Calculated properties

| Formula | Symmetry | System | Functional | Remark | Result | experimental value |
|---|---|---|---|---|---|---|
| SiMoN2F4 | Amm2 | on the lattice of GeMoN2F4 | GLLB-SC | doubtful | hole eff. mass (directional harmonic avg.) 2.399 m₀ | - |
| zinc-blende gallium phosphide | - | (001) plane strained biaxially by +2.4%, remaining dimensions unchanged | GLLB-SC | - | hole eff. mass (directional harmonic avg.) 0.207 m₀ | unstrained GaP (F-43m): hole mass = 0.6 m_e (single value) |
| β-NbNO | - | (001) plane strained biaxially by +3%, remaining dimensions unchanged | r²SCAN+rVV10 | doubtful | hole eff. mass (directional harmonic avg.) 1.182 m₀ | - |
| BiNbO$_4$ (bismuth niobate) | Cmmm, #65 | - | GGA-PBEsol | - | hole eff. mass (directional harmonic avg.) 0.361 m₀; G$_{VRH}$ 60.03 GPa; VRH Young's modulus 160.4 GPa | - |
| PbSe | - | sheet, -1% biaxial strain in its plane | LDA | - | hole eff. mass (directional harmonic avg.) 0.088 m₀; elastic strain energy 2.663 meV per atom; average in-plane stress (tensile positive) -0.974 N/m | - |
| InZnSiN$_3$ | Cc, #9 | (001)-plane biaxial strain: +2.4% | GGA-PBEsol | doubtful | hole eff. mass (directional harmonic avg.) 0.898 m₀ | - |
| ordered Hf$_{0.75}$Zr$_{0.25}$SSe | P3m1, #156 | (0001)-plane biaxial strain: +2.4% | PBE+D3(BJ) | - | hole eff. mass (directional harmonic avg.) 0.588 m₀; elastic strain energy 11.73 meV per atom; mean in-plane stress (negative in compression) 3.352 GPa | - |
| SiO$_2$ (silica) | P6$_2$22, #180 | (10$\bar{1}$0)-plane biaxial strain: +3% | GGA-PBE | doubtful | hole eff. mass (directional harmonic avg.) 2.408 m₀ | - |
| ordered Sn$_{0.25}$Si$_{0.75}$O$_2$ | P3, #143 | - | TPSS | doubtful | hole eff. mass (directional harmonic avg.) 2.401 m₀ | - |
| KNaHI | P4mm, #99 | - | WC | doubtful | hole eff. mass (directional harmonic avg.) 2.027 m₀ | - |
| cubic Ca$_3$PCl$_3$ | - | - | AM05 | - | hole eff. mass (directional harmonic avg.) 0.412 m₀ | - |
| vacancy-ordered double perovskite cesium hexachloroplumbate(IV) | - | uniaxial strain ε = +0.75% along [111] | GGA-PBE | doubtful | hole eff. mass (directional harmonic avg.) 2.136 m₀ | - |
| LaBi$_2$O$_4$Cl | P4/mmm, #123 | under +0.75% shear between [110] and [001] | GGA-PBEsol | - | hole eff. mass (directional harmonic avg.) 0.993 m₀; elastic strain energy 0.017 meV per atom; shear stress component 0.092 GPa | - |
| ordered Cd$_{0.75}$Zn$_{0.25}$Se | Cm, #8 | - | GLLB-SC | - | hole eff. mass (directional harmonic avg.) 0.293 m₀ | - |
| ordered CuIn$_{0.5}$Ga$_{0.5}$O$_2$ | P2/m, #10 | uniaxial strain ε = -1% along [100] | revPBE+D3(BJ) | doubtful: the gap is so narrow that the bands may be inverted | hole eff. mass (directional harmonic avg.) 1.087 m₀ | - |
| CuH$_2$N | I$\bar{4}$, #82 | at p = 2 GPa | r²SCAN | - | hole eff. mass (directional harmonic avg.) 2.638 m₀ | - |